Within DFT (PBEsol), As2 La3 S1 (space group Immm, No. 71) (remark: without LO-TO splitting) is found to have a highest Γ-point phonon frequency of 222 cm⁻¹.
Ge1 Pb2 Sn1 (space group Pmm2, No. 25) was studied in DFT (PBEsol) (remark: without LO-TO splitting), where its highest Γ-point phonon frequency equals 191 cm⁻¹.
the tin zinc oxide Sn₃ZnO₄ (space group Amm2, No. 38) ((001) biaxial strain, ε∥ = -3%, ε⊥ = 0) was studied in MACE-MPA-0+D3(BJ) (machine-learned potential) (remark: without LO-TO splitting), where its highest Γ-point phonon frequency equals 545 cm⁻¹.
Within DFT (PBEsol), Nb2AuC (space group R-3m) (+0.5% biaxial strain in the (10-10) plane) (remark: without LO-TO splitting) is found to have a highest Γ-point phonon frequency of 668 cm⁻¹.
Within rVV10, In4SSeTe4 (space group Pm) (on the lattice of Sb4SSeTe4) (remark: without LO-TO splitting) is found to have a highest Γ-point phonon frequency of 223 cm⁻¹.
the ruthenium cobalt silicide RuCo₂Si₃ (space group P4/mmm, No. 123) was studied in DFT (PBEsol) (remark: without LO-TO splitting), where its highest Γ-point phonon frequency equals 446 cm⁻¹.
Within GAM, In2AlGaAs2Sb2 (space group Pm) (+3% biaxial strain in the (001) plane) (remark: without LO-TO splitting) is found to have a highest Γ-point phonon frequency of 286 cm⁻¹.
ScPd₄AlGa₂ intermetallic (space group P4/mmm, No. 123) was studied in HSE06 hybrid DFT (remark: without LO-TO splitting), where its highest Γ-point phonon frequency equals 264 cm⁻¹.
VPt₃ intermetallic (space group Pm3̄m, No. 221) (under uniaxial strain of +2% in the [111] direction, other dimensions fixed) was studied in DFT (PBEsol) (remark: without LO-TO splitting), where its highest Γ-point phonon frequency equals 183 cm⁻¹.
Ga1 In4 P4 Sb1 (space group Imm2, No. 44) (at a pressure of 3 GPa) was studied in HSE06 hybrid DFT (remark: without LO-TO splitting), where its highest Γ-point phonon frequency equals 354 cm⁻¹.
Within PET-MAD-S 1.6 (machine-learned potential), As2 Ga1 In2 Sb1 (space group P3̄m1, No. 164) (remark: without LO-TO splitting) is found to have a highest Γ-point phonon frequency of 146 cm⁻¹.
Within DFT (PBEsol), the gold cadmium tin telluride Au₂CdSnTe₄ (space group I4̄2m, No. 121) (remark: without LO-TO splitting) is found to have a highest Γ-point phonon frequency of 170 cm⁻¹.
Within DFT (PBEsol), As6 B1 Ga3 In2 (space group Pmm2, No. 25) (remark: without LO-TO splitting) is found to have a highest Γ-point phonon frequency of 524 cm⁻¹.
Within r2SCAN meta-GGA, the indium aluminum gallium sulfide In₂AlGaS₄ (space group P1, No. 1) (remark: without LO-TO splitting) is found to have a highest Γ-point phonon frequency of 466 cm⁻¹.
ScAlCl6 (space group C2) was studied in optB88-vdW (remark: without LO-TO splitting), where its highest Γ-point phonon frequency equals 392 cm⁻¹.
Na2CdSnTe4 (space group I-4) (on the lattice of Na2ZnSnTe4) was studied in DFT (PBEsol) (remark: without LO-TO splitting), where its highest Γ-point phonon frequency equals 198 cm⁻¹.